First-principles data

[DD-RSH-CAM] cubic Sc₂O₃, Nb-on-Sc substitution, at the 8a Wyckoff position with 6 O nearest neighbours, average distance 2.12 Å: distance between Nb and its nearest neighbor O in the +2 charge state = 1.98 angstrom, magnitude of the Nb displacement from its lattice site for defect charge +2 = 0.00 angstrom, distance between Nb and its nearest neighbor O in the +1 charge state = 2.06 angstrom, magnitude of the Nb displacement from its lattice site for defect charge +1 = 0.00 angstrom, distance between Nb and its nearest neighbor O in the 0 charge state = 2.13 angstrom, magnitude of the Nb displacement from its lattice site for defect charge 0 = 0.00 angstrom